When ordered ZnSe₀.₈₇₅S₀.₁₂₅ (F-43m, #216) is calculated with DFT (r2SCAN), the energy separation between the two highest valence bands is 0.00 eV.